When MgCdZn₂O₄ in I4̄2m is calculated with PBE+U (remark: doubtful: it includes the strain energy of another functional's geometry), the ΔH_mix relative to CdZnO₂ (P4̄m2) and MgZnO₂ (P4̄m2) is 0.351 meV atom⁻¹.